Calculated properties

formula, space group, case, functional, remark, result
Pd2Te3, R-3m, "(11-20) surface, 4.0 Å film", optB88-vdW, doubtful: it includes the strain energy of another functional's geometry, surface formation energy 0.55 J/m2
V4In2CN, P-3m1, "O substituting for N, 1 in 4", HSE, "doubtful: the cells may differ in a second way, such as a distortion that only some of them made, so their differences needn't come from the stated change", density of electronic states g(E) within roughly 0.4 eV on either side of the Fermi level 0.430 states/eV per atom
Ti2WB2, P4/mbm, "(100) surface, 6.0 Å film", LDA, -, calculated band gap Eg 0.00 eV
D019 InTi3, -, -, BEEF-vdW, -, density of electronic states g(E) within roughly 0.4 eV on either side of the Fermi level 1.317 states/eV per atom